{"formula": "Yb2Eu2Bi2O", "sg": "I4/mmm", "case": "+3% biaxial strain in the (001) plane", "xc": "PBEsol", "lattice strain perpendicular to the (001) planes [%]": -1.369}
{"formula": "tetragonal La2Li3AlGa4", "sg": "P-4m2", "xc": "PET-OMat-S (machine-learned potential)", "lowest optical phonon frequency at Γ (imaginary shown as negative) [cm⁻¹]": 44.94}
{"formula": "trigonal Au4Ga3Pb3", "sg": "P3m1", "xc": "PET-OMAD-S (machine-learned potential)", "remark": "without LO-TO splitting", "ω_max(Γ) [cm⁻¹]": 163}
{"formula": "Hf2Zr2S7Se", "sg": "P3m1", "case": "+1% uniaxial strain along [0001]", "xc": "HSE12", "theoretical energy gap [eV]": 1.41}
{"formula": "hexagonal boron iodide", "sg": "P63/m", "case": "external pressure of 2 GPa", "xc": "optB86b-vdW", "electron effective mass m* [m_e]": 1.11}
{"formula": "rhombohedral CaSbS3", "sg": "R-3", "xc": "PBE0-1/3", "theoretical energy gap [eV]": 3.79}
{"formula": "monoclinic BaCaSr2Zn2Bi4", "sg": "Cm", "case": "(001) plane strained biaxially by +3%", "xc": "PBEsol", "cell volume per atom [Å3/atom]": 33.4}
{"formula": "Hf3Ir2PdZnIn2", "sg": "Amm2", "xc": "LDA", "remark": "doubtful: it includes the strain energy of another functional's geometry", "E_form [eV/atom]": -0.66}
{"formula": "orthorhombic WRu2Pt", "sg": "Amm2", "case": "(001) plane strained biaxially by -3%", "xc": "HSE12s", "theoretical energy gap [eV]": 0.00}
{"formula": "tetragonal Ga5AsSb4", "sg": "I-4", "case": "(110) plane strained biaxially by -0.75%", "xc": "LDA", "theoretical energy gap [eV]": 0.00, "expt.": "unstrained GaAs0.2Sb0.8 (alloy, F-43m): band gap 0.68 eV (polycrystal, 300 K, optical)"}
{"formula": "tetragonal ScCdIn2", "sg": "P4/mmm", "xc": "MACE-MPA-0 (machine-learned potential)", "C44 [GPa]": 33.46, "VRH Poisson's ratio": 0.291, "aggregate compressional wave velocity VP [km/s]": 3.666, "transverse acoustic velocity vT in polycrystalline form [km/s]": 1.992, "Debye temperature ΘD from the average sound velocity [K]": 233.7}
{"formula": "MgZnMo2P4", "sg": "P-3m1", "xc": "r2SCAN", "E_form [eV/atom]": -0.47}